RPBE run on ordered SnS0.5Se1.5, two-dimensional (2D) nanosheet finished: electron affinity = 5.17 eV
HSE06@PBE run on InSe, two-dimensional (2D) nanosheet finished: electron affinity = 4.32 eV
GGA-PBEsol run on ordered Mg0.5Cd0.5Cl2, two-dimensional (2D) nanosheet, +2% in-plane uniaxial strain perpendicular to the shortest lattice vector finished: electron affinity = 3.64 eV
WC run on SnSiCS, sheet (remark: doubtful) finished: electron affinity = 3.59 eV
SCAN run on Ge2PBr, two-dimensional (2D) nanosheet, uniaxial Δa/a_0 = -2.4%, with a the shortest lattice vector finished: electron affinity = 4.43 eV
PW91+SOC run on Zn2PCl, two-dimensional (2D) nanosheet, in the unit cell of Zn2PBr (remark: doubtful) finished: electron affinity = 4.14 eV
HSE run on SnS2, sheet finished: electron affinity = 4.88 eV
GGA-PBE run on Bi2Se2Te, two-dimensional (2D) nanosheet, biaxial strain ε_∥ = -0.75% finished: electron affinity = 4.80 eV
DFT-LDA run on TlI, two-dimensional (2D) nanosheet, biaxial strain ε_∥ = +1.5% finished: electron affinity = 2.81 eV
HSE06+D3(BJ) run on ordered Sn0.5Ge0.5O2, two-dimensional (2D) nanosheet finished: electron affinity = 5.25 eV
r²SCAN run on Sc4Se3Te3, sheet finished: electron affinity = 4.93 eV
r²SCAN run on PtSnS4, two-dimensional (2D) nanosheet, in the unit cell of SnPtSe4 finished: electron affinity = 5.00 eV
HSE06@PBE run on ordered GeS0.5Se0.5, two-dimensional (2D) nanosheet, biaxial strain ε_∥ = +2% finished: electron affinity = 3.19 eV
r²SCAN run on MoSSe, two-dimensional (2D) nanosheet, biaxial strain ε_∥ = +0.5% (remark: doubtful) finished: electron affinity = 4.66 eV
GGA-PBEsol run on HfTiS4, sheet, on the lattice of HfTiSe4 finished: electron affinity = 5.65 eV
GGA-PBEsol run on HfZrS2Se2, two-dimensional (2D) nanosheet finished: electron affinity = 5.23 eV
HSE run on Hf4Se4TeS3, two-dimensional (2D) nanosheet (remark: doubtful) finished: electron affinity = 4.87 eV
HSE06@PBE run on ReNbS4, two-dimensional (2D) nanosheet, biaxial strain ε_∥ = +0.8% finished: electron affinity = 4.32 eV
GGA-PBEsol run on Sb2Se2Te, two-dimensional (2D) nanosheet (remark: doubtful) finished: electron affinity = 4.79 eV
HSE06@PBE run on HfS2, two-dimensional (2D) nanosheet finished: electron affinity = 4.74 eV
HSE06@PBE run on Bi3Tl2Pt4Br3, two-dimensional (2D) nanosheet, in the unit cell of Pt4Tl2Bi3I3 (remark: doubtful) finished: electron affinity = 3.80 eV
GGA-PBEsol run on In6TeS5, two-dimensional (2D) nanosheet (remark: doubtful) finished: electron affinity = 4.45 eV
PBEsol+D3(BJ) run on Bi2InSbTe6, sheet (remark: doubtful) finished: electron affinity = 4.97 eV
GGA-PBEsol run on As4Se4BrClI2, two-dimensional (2D) nanosheet, uniaxial Δa/a_0 = +2.25%, with a the shortest lattice vector (remark: doubtful: the k-points may have missed a band edge, or a crossing of bands) finished: electron affinity = 4.23 eV